DFT results

Formula & System & Theory & Result \\
\hline
initial complex formed between AlH(CH$_3$)$_2$ and PH$_3$ in the gas phase before protolytic cleavage to Al(CH$_3$)$_2$(PH$_2$) and H$_2$ & singlet & ωB97X-D3(BJ) & H–H distance (bond formed in the reaction) 3.64 angstrom; bond order (Mayer) of the H-H bond created by the reaction 0.00 \\
the transition state of the gas-phase protolysis TaH2Cp2Cl + HCl → TaHCp2Cl2 + H2 & singlet path & ωB97X-D3(BJ) & hydrogen–hydrogen separation in the developing bond 0.83 angstrom; Mayer bond order of the nascent H–H bond 0.60 \\